[r²SCAN+rVV10] Rb3AsCl6 (space group P21/c): DOS effective mass m_d* of the conduction band = 2.7 m0, 300 K effective density of conduction-band states N_C = 1.1e+20 cm⁻³, energy separation to the next conduction band = 0.00 eV, hole effective mass = 4.0 m0, m_h* (DOS) = 4.9 m0, VB effective density of states at 300 K = 2.7e+20 cm⁻³
[r²SCAN+rVV10] In3ZrF7 (space group P1): modulus of elasticity in shear = 12.1 GPa, Young's modulus of elasticity = 30.5 GPa, Poisson's ratio = 0.26, crystallographic density D_x = 4.90 g/cm^3, modulus of hydrostatic compression = 21.0 GPa, universal elastic anisotropy (A_U) = 1.7
[r²SCAN] SrV3O9 (space group C2221): elastic constant C44 = 5.7 GPa, elastic constant C55 = 11.8 GPa, elastic constant C66 = 4.8 GPa
[r²SCAN] Y3Rh2Sn3 (space group Cmcm): λ at the reflectance dip = 630 nm, reflectance at the dip = 42 %
[r²SCAN] Nb6MnAs2 (space group P-62m): Nb 4d orbital occupancy per atom = 4.3, centre of gravity of the occupied Nb 4d states with respect to the Fermi energy = -2.54 eV, Mn 3d orbital occupancy per atom = 5.8, centre of gravity of the occupied Mn 3d states with respect to the Fermi energy = -2.27 eV, As 4s orbital occupancy per atom = 1.4, centre of gravity of the occupied As 4s states with respect to the Fermi energy = -12.66 eV
[r²SCAN] Ca4GaSn (space group C2/c): Drude plasma frequency = 2.23 eV, v_F,rms = 3.87 ×10⁵ m/s, figure of merit ρ_0λ = 51.6 ×10⁻¹⁶ Ω m², ħω_p,min = 0.97 eV, maximum plasma frequency = 3.51 eV, ρλ product along the best axis = 28.0 ×10⁻¹⁶ Ω m²
[r²SCAN + spin-orbit coupling] CsHgRhCl6 (space group P312): magnitude of the valence-band spin splitting = 26 meV, linear-in-k valence-band spin-splitting parameter = 0.14 eV Å, spin-orbit-induced spin splitting in the conduction band = 4 meV
[r²SCAN] HfTaAl6 (space group P4/mmm) (remark: metallic, and in good metals electrons carry most of the heat): bulk/shear modulus ratio = 1.19, longitudinal speed of sound = 6.38 km/s, transverse acoustic velocity = 4.02 km/s, mean sound velocity v_m = 4.42 km/s, θ_Debye = 519 K, glass limit of κ_lat = 1.2 W/m-K
[r²SCAN+rVV10] Cd2PAt (space group I-42d): average QTAIM charge of Cd = 0.62 e, average QTAIM charge of P = -0.80 e, average QTAIM charge of At = -0.44 e
[r²SCAN+rVV10] caesium antimony bromide (Cs3Sb2Br9) (space group P-3m1): effective mass of electrons in the (001) plane = 0.44 m0, electron effective mass along c = 0.43 m0
[r²SCAN] SrPd(IO3)4 (space group P1): ⟨V_Bader⟩(Sr) = 17.5 Å³, ⟨V_Bader⟩(Pd) = 18.3 Å³, ⟨V_Bader⟩(I) = 16.7 Å³, ⟨V_Bader⟩(O) = 15.6 Å³
[r²SCAN] MoCr3Ga2C2 (space group P3m1): mean ε2 over 800–2500 nm (interband only, no Drude term) = 35
[HSE] RbMgNiCl6 (space group C2): theoretical E_g^dir = 1.48 eV
[r²SCAN] beta-K2SO4-type dipotassium selenate: convex hull distance ΔE_hull = 0.0 meV per atom, E_coh per atom = 3.78 eV/atom, crystallographic density D_x = 3.10 g/cm^3 [measured: density = 3.07 g/cm³ (298 K)]
[r²SCAN] α-tin(II) diphosphate: O 2p orbital occupancy per atom = 4.9, centre of gravity of the occupied O 2p states with respect to the top of the valence band = -4.13 eV
[r²SCAN+rVV10] KZnNpS3 (space group Cmcm): magnetic moment at the Np site = 3.65 Bohr magnetons
[r²SCAN] melilite-type Na2ZnV2O7: zz component of the Na electric-field-gradient tensor in its principal axis system = -0.82 ×10²¹ V/m², asymmetry parameter of the electric field gradient at Na = 0.67, magnitude of C_Q(Na) = 2.06 MHz, highest ν_NQR(Na) = 1.11 MHz, zz component of the Zn electric-field-gradient tensor in its principal axis system = 2.20 ×10²¹ V/m², asymmetry parameter of the electric field gradient at Zn = 0.00
[r²SCAN] Zr6TiAl5 (space group Immm): DOS(E_F) = 0.69 per eV per atom
[r²SCAN] Hf2Pd2Cu2InAl (space group P-4m2): magnitude of C_Q(Cu) = 4.91 MHz, highest ν_NQR(Cu) = 2.65 MHz, zz component of the In electric-field-gradient tensor in its principal axis system = 0.87 ×10²¹ V/m², asymmetry parameter of the electric field gradient at In = 0.00, magnitude of C_Q(In) = 16.2 MHz, highest ν_NQR(In) = 2.69 MHz
[r²SCAN] Ni8GeSi7 (space group P-1): elastic constant C44 = 125 GPa, elastic constant C55 = 124 GPa, elastic constant C66 = 80.4 GPa, elastic constant C14 = -0.3 GPa, elastic constant C15 = 0.2 GPa, elastic constant C16 = 20.0 GPa
[r²SCAN shifted to the HSE06 gap] alpha-calcium difluoride: photon energy at which the direct absorption coefficient reaches 10 μm⁻¹ = 10.21 eV, 589 nm absorption coefficient due to k-conserving transitions = 0.00 per μm, maximum theoretical PV efficiency for a 0.5-micrometer-thick absorber (direct absorption only) = 0.0 %
[r²SCAN+rVV10] Rb2CdGeBr6 (space group R-3): theoretical band-gap energy = 1.8 eV
[r²SCAN] MgCu8Sn3 (space group P3m1): Cu 3d orbital occupancy per atom = 9.8, centre of gravity of the occupied Cu 3d states with respect to the Fermi energy = -3.29 eV, Sn 5s orbital occupancy per atom = 1.6, centre of gravity of the occupied Sn 5s states with respect to the Fermi energy = -7.36 eV, Sn 5p orbital occupancy per atom = 3.1, centre of gravity of the occupied Sn 5p states with respect to the Fermi energy = -4.11 eV
[r²SCAN] Sc2SbSe (space group R-3m): bare Drude plasma energy = 4.12 eV, minimum unscreened plasma energy over polarizations = 3.97 eV, lowest plasmon energy = 17.11 eV, solar absorptance of an opaque sample = 58 %, daylight transmission at 10 nm thickness = 43 %, width of the hyperbolic region = 0.00 eV